Simulation summary

r²SCAN+rVV10 run on hydroxylated (101) surface of α-cristobalite SiO2, 4.9 OH nm⁻², all single silanols, reaction O-H* + Y(MeCp)3 → O-Y(MeCp)2* + MeCpH (first ligand exchange), 1.63 nm² supercell finished: bond distance of the new Y-O bond in the product state = 2.18 angstrom